DFT results

InAuCa [Pnma, no. 62], (100) surface, 7.3-Å-thick slab by r2SCAN -> mean nearest-neighbor separation 2.885 Å, vertical distance between the film's topmost and bottommost nuclei 6.430 Å, shortest interatomic distance 2.770 Å
NiAgAl3 [R3m], (11-20) surface, 4.2 Å film by r2SCAN (remark: doubtful: the cells may differ in a second way, such as a distortion that only some of them made, so their differences needn't come from the stated change) -> mean nearest-neighbor separation 2.471 Å
Zn<sub>2</sub>HgS<sub>2</sub>Se [R3m, no. 160], (11-20) surface, 3.9-Å-thick slab by HSE06 -> mean nearest-neighbor separation 2.321 Å, vertical distance between the film's topmost and bottommost nuclei 2.850 Å, shortest interatomic distance 2.259 Å
FeSnMgF<sub>6</sub> [C2, no. 5], (100) surface, 7.9-Å-thick slab by HSE06 -> mean nearest-neighbor separation 2.005 Å, vertical distance between the film's topmost and bottommost nuclei 7.134 Å, shortest interatomic distance 1.926 Å
Y2Ni6B, (111) film, about 9 Å thick (on the ordered crystal's own axes), with Er for the outermost Y by PBEsol -> mean nearest-neighbor separation 2.145 Å, out-of-plane distance between the outermost atoms 7.323 Å, nearest-neighbor distance between a substituted site and the rest of the film 2.780 Å
Mn<sub>2</sub>SSe<sub>2</sub> [R-3m, no. 166], 2D slab, 2 ML by rVV10 -> mean nearest-neighbor separation 2.520 Å, out-of-plane distance between the outermost atoms 14.84 Å, average interlayer spacing 8.898 Å
HfNbMnCo [F-43m], (110) surface, 6.5 Å film by r2SCAN -> mean nearest-neighbor separation 2.613 Å, vertical distance between the film's topmost and bottommost nuclei 4.594 Å, shortest interatomic distance 2.524 Å
TiPd5Cu2 [I4/mmm], (100) surface, 7.9 Å film by r2SCAN -> mean nearest-neighbor separation 2.569 Å, vertical distance between the film's topmost and bottommost nuclei 5.977 Å, shortest interatomic distance 2.527 Å
CuTi<sub>6</sub>Te<sub>2</sub> [P-62m, no. 189], (10-10) surface, 6.1-Å-thick slab by r2SCAN -> mean nearest-neighbor separation 2.587 Å, vertical distance between the film's topmost and bottommost nuclei 4.403 Å, shortest interatomic distance 2.416 Å
manganese metal [P6<sub>3</sub>/mmc, no. 194], (0001) surface, 9.9-Å-thick slab by PBEsol -> mean nearest-neighbor separation 2.373 Å, vertical distance between the film's topmost and bottommost nuclei 7.789 Å, shortest interatomic distance 2.353 Å
Pd<sub>5</sub>Mo, (10-10) slab, ~8 Å thick ({11-20} of the parent hexagonal lattice), outermost Pd replaced by Ni by PBEsol -> mean nearest-neighbor separation 2.464 Å, out-of-plane distance between the outermost atoms 6.342 Å, nearest-neighbor distance between a substituted site and the rest of the film 2.420 Å
Rb2NiCl5 [I4mm], (100) surface, 10.5 Å film by HSE06 -> mean nearest-neighbor separation 2.518 Å, vertical distance between the film's topmost and bottommost nuclei 10.11 Å, shortest interatomic distance 2.196 Å
SrMg5In2 [Immm], (010) surface, 13.0 Å film by r2SCAN -> mean nearest-neighbor separation 2.985 Å, vertical distance between the film's topmost and bottommost nuclei 11.43 Å, shortest interatomic distance 2.860 Å
α-dimagnesium tricarbide, (100) surface, 7.9-Å-thick slab by HSE06 -> mean nearest-neighbor separation 1.642 Å, vertical distance between the film's topmost and bottommost nuclei 7.144 Å, shortest interatomic distance 1.285 Å
Pt<sub>3</sub>RhSb<sub>8</sub> [R-3, no. 148], (0001) surface, 3.7-Å-thick slab by r2SCAN -> mean nearest-neighbor separation 2.778 Å, vertical distance between the film's topmost and bottommost nuclei 1.835 Å, shortest interatomic distance 2.759 Å
NaPoSe<sub>2</sub> [I4<sub>1</sub>/amd, no. 141], (110) surface, 8.4-Å-thick slab by r2SCAN -> mean nearest-neighbor separation 2.853 Å, vertical distance between the film's topmost and bottommost nuclei 6.232 Å, shortest interatomic distance 2.806 Å